Task: estimate the TM result for Ag2Se(001) (#62) (d_slab = 13.8 Å).
Answer: conduction band minimum below the vacuum level 5.12 eV

Q: What does PBEsol+D3 give for InCdCsP2(100) (#12) (d_slab = 20.5 Å)?
A: The conduction band minimum below the vacuum level is 2.96 eV.

Task: estimate the HSE12s result for a Pb-on-Ir substitution in a sheet of IrSF (on 1 of 12 sublattice sites) (remark: doubtful).
Answer: conduction band minimum below the vacuum level 5.81 eV

Task: estimate the HSEsol result for CoPdAg2F6(110) (#2) (d_slab = 9.6 Å).
Answer: conduction band minimum below the vacuum level 5.65 eV

Task: estimate the r2SCAN+D3(BJ)-ATM result for NbCuO3(010) (#2) (d_slab = 4.5 Å).
Answer: conduction band minimum below the vacuum level 4.31 eV

Task: estimate the PBEsol result for Ga4N2PAs(010) (#8) (d_slab = 3.5 Å).
Answer: conduction band minimum below the vacuum level 3.25 eV

Task: estimate the HSE12 result for CaLiSb(001) (#62) (d_slab = 4.1 Å).
Answer: conduction band minimum below the vacuum level 1.83 eV

Task: estimate the LAK result for TiNa2O3(001) (#15) (d_slab = 10.0 Å).
Answer: conduction band minimum below the vacuum level 1.62 eV